AlB2LaO6 [No. 148] / HSE06+BSE (remark: doubtful) / binding energy of the lowest direct exciton: 1.407 eV / energy of the lowest bright exciton: 6.166 eV / refractive index at 589 nm with excitons: 1.808
InLiTe2 [No. 166] / HSE (remark: doubtful: it includes the strain energy of another functional's geometry) / formation energy: -0.6 eV/atom
ordered AlSb0.6As0.4 [No. 8], biaxially strained by +1.5% in the (001) plane / HSE (remark: without LO-TO splitting) / highest zone-center phonon frequency: 344 cm-1
CaHfO3 [No. 63] / r²SCAN / volume: 12 Å³/atom
BaS3Sr2 [No. 71] / GGA-PBEsol / volume: 30 Å³/atom
In4GaN2Sb3 [R3m] / r2SCAN+D3(BJ)-ATM (remark: doubtful) / density of states within about 0.2 eV of the Fermi level: 0.172 states/eV per atom
O6Os2Sr [No. 162], biaxially strained by +1.5% in the (0001) plane / r2SCANh / volume: 14 Å³/atom
CoTi2 [No. 139], at 2 GPa / HISS / net magnetic moment: 0.1 μB/atom
NiSc2Zn [No. 225] / HSE / computed band gap: 0.0 eV
Au2CaScTa [No. 119] / WC / density of states within about 0.2 eV of the Fermi level: 1.244 states/eV per atom
Cs2NaZnF6 [Fm-3m] / HSE (remark: doubtful: the average over energy may be far from the value at the Fermi level itself, and can even change the other way) / density of states within about 0.2 eV of the Fermi level: 0.773 states/eV per atom
BaN2 [No. 139], at the lattice parameters of SrN2 / HSE / computed band gap: 0.0 eV